With DFT-PBE, we obtain for Cd3Se2Te (P3m1, trigonal) a mean atomic volume of 31.9 Å^3/atom. Calculations on a neutral O vacancy (next to 2 Al and 1 Ga) in InGa2AlO6 (Cm) (30-atom cell) with DFT-PBE yield an average outward displacement of the defect's nearest neighbors of 0.090 Å and a displacement d_max of the most displaced host atom of 0.295 Å. With SevenNet-0 (machine-learned potential), we obtain for spinel CdAl2O4 a mean atomic volume of 10.9 Å^3/atom. With DFT-PBEsol, we obtain for Ru3Ni (Pmmm) a D(E) averaged from about 0.2 eV below to about 0.2 eV above E_F of 1.208 states/eV per atom and a ⟨v_F⟩ of 3.789 10⁵ m/s.